| Compound | Space group | Case | Functional | Remark | Energy of substitution [eV] |
|---|---|---|---|---|---|
| monoclinic CsCaMnCl₆ | C2, #5 | point defect I_Cl (site 1 of 3), 1 in every 18 substituted | r²SCAN | - | 0.97 |
| beta-Y2Si2O7 | C2/m | Bi substituting for Y, 1 in 6 | r²SCAN | - | 6.94 |
| cubic Mn₂CoAl | F4̄3m, #216 | point defect Nb_Co, 1 in every 8 substituted | MACE-MPA-0 (machine-learned potential) | - | 1.18 |
| trigonal Ti₂W | P3̄m1, #164 | point defect Ta_Ti, 1 in every 36 substituted | GGA-PBEsol | - | -0.05 |
| triclinic CuGaCl₂I₂ | P1, #1 | point defect Se_Cl (site 1 of 2), 1 in every 12 substituted | r2SCAN+D4 | doubtful: it includes the strain energy of another functional's geometry | 1.75 |
| tetragonal ordered Cd₀.₂₅Hg₀.₃₇₅Zn₀.₃₇₅S | P4̄, #81 | point defect Bi_Zn (site 1 of 2), 1 in every 6 substituted | r²SCAN | - | 2.91 |
| monoclinic Pb₆S₅Te | P2/m, #10 | point defect Bi_Te, 1 in every 4 substituted | r2SCAN+rVV10 | doubtful | 1.72 |
| CuSiO3 | Pmma | As substituting for O (2-fold site), 1 in 24 | rVV10 | not the ground state | 5.64 |